DFT results

(110) CuCl, reaction Cu(CO)* + Cl* → Cu vacancy + CuCl(CO)(g) at a top Cu atom (originally bonded to 3 Cl), 1.60 nm² cell by RPBE//r2SCAN+rVV10 (remark: not checked against measurements; the whole slab distorted, so it may not be the real surface) → desorption energy of the etch product 0.30 eV